Calculations on the (001) surface of LiPoO2Br in P21/m (7.2 Å film) with HISS yield a calculated band gap of 3.14 eV. Calculations on Si substituting for As (site 2 of 3) in In5AlN3As3 in Cm (1 in 9) with r2SCAN meta-GGA yield a density of states within about 0.4 eV of the Fermi level of 0.092 states/eV per atom. Calculations on a neutral vacancy on the H sublattice (V_H) in AuTeH in P-1 (36 atoms per supercell, pure elements as reference) with HSE06+D3(BJ) (remark: doubtful: it includes the strain energy of another functional's geometry) yield a formation energy of 1.55 eV. Calculations on the (11-20) face of SrCa2Te3 in P-3m1 (13.6 Å thick layer) with DFT (PBEsol) yield an electron affinity of 2.90 eV. With DFT (PBEsol), we obtain for Ni4Bi2Sb2AsP3 in P1 a density of states within about 0.4 eV of the Fermi level of 0.431 states/eV per atom and an energy of mixing from Ni2BiSbAs2 and Ni2BiSbP2 in the P21 structure of 7.679 meV/atom. With HISS, we obtain for the (10-10) face of PbSnPo2 in R-3m (8.0 Å thick layer) a calculated smallest direct gap of 0.967 eV. Calculations on Ta substituting for vanadium (Ta_V) (site 2 of 2) in V4InC2Sb in P-6m2 (1 out of 16) with r2SCAN meta-GGA yield a lattice constant a of 3.128 Å, a lattice constant c of 12.86 Å, a mean distance from the doped site to its 3 nearest neighbours of 2.136 Å and a change in volume per atom of 1.067 %. With vdW-DF2, we obtain for a neutral vacancy on the Hf sublattice (v_Hf) (site 2 of 2) in Hf4VC5 in R-3m (30 atoms per supercell, pure elements as reference) (remark: doubtful: it includes the strain energy of another functional's geometry) a formation energy of 6.59 eV. With HSE06 hybrid DFT, we obtain for TaMnGe in P-62m (remark: doubtful: the result may owe much to the strain of another method's geometry) a magnetic moment of 1.07 μB per atom. With r2SCAN meta-GGA, we obtain for a (100)-oriented film of Fe4Pt2Pd2Ni (around 11 Å in thickness, indices relative to the ordered structure's axes, outermost Pd exchanged for Co) a magnetic moment of 1.78 μB per atom. Calculations on a neutral vacancy on the Ga sublattice (V_Ga) in SrGa2Al6 in P4/mmm (36 atoms per supercell, pure elements as reference) with DFT (PBEsol) (remark: doubtful) yield a formation energy of 0.84 eV. Calculations on Ag substituting for In in Ca2Zn2In in P4/mbm (1 in 6) with DFT (PBEsol) (remark: doubtful) yield a substitution energy of 0.64 eV. Calculations on Al substituting for Pb (Al_Pb) in Zr5Pb3Sb in P63/mcm (1 out of 12) with r2SCAN+SOC (remark: doubtful: it includes the strain energy of another functional's geometry) yield a substitution energy of 0.06 eV. With r2SCAN meta-GGA, we obtain for Ti3CrRu4 in P4/mmm a density of states within about 0.4 eV of the Fermi level of 0.523 states/eV per atom, a spin polarisation near the Fermi level of 61.21 % and a largest spin moment on one atom of 2.599 μB. With r2SCAN+rVV10, we obtain for SrPt5 in P6/mmm a density of states within about 0.4 eV of the Fermi level of 0.633 states/eV per atom. Calculations on a neutral vacancy on the Sc sublattice (V_Sc) in ScFeZn4 in F-43m (24 atoms per supercell, pure elements as reference) with r2SCAN meta-GGA yield a formation energy of 2.08 eV.